Calculated properties

crystal  symmetry  theory  net moment [μB per atom]
SrY$_4$Si$_3$O$_{13}$  P6$_3$  r2SCAN meta-GGA  0.00
OsAsP  P2$_1$2$_1$2$_1$  r2SCAN meta-GGA  0.00
KScO2  I-42d  r2SCAN meta-GGA  0.00
ZrTiN$_2$S  P6$_3$mc  HSE06 hybrid DFT  0.00